First-principles data

[r2SCAN+rVV10] bare monoclinic HfO2(-111), F atom (bonded to Hf of the surface; accepting an H bond from O) of reacted HF (split into F (on Hf) and H (on O)), coverage 0.76 per nm² (remark: other products may be lower): interatomic distance of the F-Hf bond (adsorbate to substrate) = 1.97 Å, acceptor···H separation in the H bond accepted from O–H = 1.98 Å, height h above the top non-H atom of the adsorbate-free slab = 0.6 Å